## SrMgZn2 (space group R3m)
optPBE-vdW results
volume: 26.0 Å³/atom